First-principles data

Calculations on interstitial hydrogen in amorphous InGaZnO4 quenched at 3 K/ps (168-atom cell, configuration 7, Fermi energy at the conduction band edge, ½H2 reference) with HISS (remark: a learned potential made the glass; the activation energy is too high, to judge by measurements) yield a combined formation (lowest) and long-range migration energy, E_f + Eb, in the +1 charge state of 0.71 eV.
With HSE06 (relaxed in HSE06), we obtain for oxygen vacancy in amorphous indium–gallium oxide (In:Ga atomic ratio 1:2) (180-atom cell, configuration 2, Fermi energy at the conduction band edge, ½O2 reference) (remark: a learned potential made the glass; not checked against measurements; corrected for the glass's own relaxation) a combined formation (lowest) and long-range migration energy, E_f + Eb, in the +2 charge state of 4.15 eV.